Simulation summary

BaTeWO6 [P3]; r2SCAN; elastic constant C33 40.43 GPa; elastic constant C44 28.44 GPa; Poisson's ratio (Hill average) 0.336; longitudinal speed of sound in a polycrystal 3.412 km/s; transverse speed of sound in a polycrystal 1.697 km/s; elastic Debye temperature 223.7 K
HfSc2SrO6 [R-3]; PBEsol; elastic constant C33 230.4 GPa; elastic constant C44 59.12 GPa; Poisson's ratio (Hill average) 0.287; longitudinal speed of sound in a polycrystal 6.562 km/s; transverse speed of sound in a polycrystal 3.584 km/s; elastic Debye temperature 495.4 K
Zr2MoGe2 [P4/mbm], on the lattice of Ti2MoGe2; r2SCAN; elastic constant C33 397.9 GPa; elastic constant C44 195.6 GPa; Poisson's ratio (Hill average) 0.271; longitudinal speed of sound in a polycrystal 7.242 km/s; transverse speed of sound in a polycrystal 4.059 km/s; elastic Debye temperature 538.8 K
Mn2WV2 [R-3m]; HSE06; elastic constant C33 426.6 GPa; elastic constant C44 144.1 GPa; Poisson's ratio (Hill average) 0.290; longitudinal speed of sound in a polycrystal 6.398 km/s; transverse speed of sound in a polycrystal 3.476 km/s; elastic Debye temperature 498.0 K
PdSrCl6 [R-3]; HSE06; elastic constant C33 40.80 GPa; elastic constant C44 13.72 GPa; transverse speed of sound in a polycrystal 1.729 km/s; elastic Debye temperature 192.9 K
As2SeTe2 [R-3m], on the lattice of Sc2SeTe2; optB88-vdW; elastic constant C33 32.46 GPa; elastic constant C44 12.71 GPa; Poisson's ratio (Hill average) 0.252
MoLu6O12 [R-3], on the lattice of Sc6MoO12; PBEsol; elastic constant C33 402.0 GPa; elastic constant C44 89.21 GPa; Poisson's ratio (Hill average) 0.350; longitudinal speed of sound in a polycrystal 6.006 km/s; transverse speed of sound in a polycrystal 2.884 km/s; elastic Debye temperature 432.3 K
ordered Hg0.5Zn0.5S [P63mc]; r2SCAN; elastic constant C33 126.2 GPa; elastic constant C44 20.37 GPa; Poisson's ratio (Hill average) 0.345; longitudinal speed of sound in a polycrystal 3.978 km/s; transverse speed of sound in a polycrystal 1.934 km/s; elastic Debye temperature 228.7 K
SbGaN2 [P-3m1]; PBEsol; elastic constant C33 16.33 GPa; elastic constant C44 0.74 GPa; Poisson's ratio (Hill average) 0.314
NbZrSi2P2 [P4mm]; PBEsol; elastic constant C33 344.9 GPa; elastic constant C44 42.77 GPa; Poisson's ratio (Hill average) 0.280; longitudinal speed of sound in a polycrystal 7.122 km/s; transverse speed of sound in a polycrystal 3.935 km/s; elastic Debye temperature 521.1 K
MgCoPb [P4/nmm]; vdW-DF2; elastic constant C33 80.49 GPa; elastic constant C44 16.53 GPa; Poisson's ratio (Hill average) 0.295
Li5PSe [P4/mmm]; r2SCAN; elastic constant C33 68.28 GPa; elastic constant C44 47.78 GPa; Poisson's ratio (Hill average) 0.155; longitudinal speed of sound in a polycrystal 6.223 km/s; transverse speed of sound in a polycrystal 3.976 km/s; elastic Debye temperature 523.4 K
Ba4BiTe2I [I4/mmm]; LDA; elastic constant C33 79.49 GPa; elastic constant C44 8.88 GPa; Poisson's ratio (Hill average) 0.281; longitudinal speed of sound in a polycrystal 3.142 km/s; transverse speed of sound in a polycrystal 1.734 km/s; elastic Debye temperature 166.4 K
RuScC2 [P4/nmm]; r2SCAN; elastic constant C33 370.8 GPa; elastic constant C44 44.87 GPa; Poisson's ratio (Hill average) 0.372; longitudinal speed of sound in a polycrystal 6.865 km/s; transverse speed of sound in a polycrystal 3.097 km/s; elastic Debye temperature 458.4 K
TaCrMo2N4 [P-3m1]; PBEsol; elastic constant C33 800.7 GPa; elastic constant C44 234.5 GPa; Poisson's ratio (Hill average) 0.243; longitudinal speed of sound in a polycrystal 8.040 km/s; transverse speed of sound in a polycrystal 4.685 km/s; elastic Debye temperature 728.8 K
Ti3MoC4 [I4/mmm]; PBEsol; elastic constant C33 635.9 GPa; elastic constant C44 192.9 GPa; Poisson's ratio (Hill average) 0.204; longitudinal speed of sound in a polycrystal 9.874 km/s; transverse speed of sound in a polycrystal 6.019 km/s; elastic Debye temperature 922.2 K